Simulation summary

hybrid DFT (HSE06) gives a C vacancy near the interface of SiO2 on 4H-SiC(11-20) (0.8 Å into the 4H-SiC from interface 2, at a site bonded to 1 O + 3 Si) (remark: one site in one model; a metastable level; the defect moves or rebonds away from this site; this method missed its lab check; includes rebonding) a vertical transition level for charge +1 to +2 above the VBM of 4H-SiC of 0.23 eV, a Franck-Condon shift in the final state of the +1 → +2 charge transition of 2.15 eV and a ΔQ (+2/+1) of 5.8 amu^½ Å.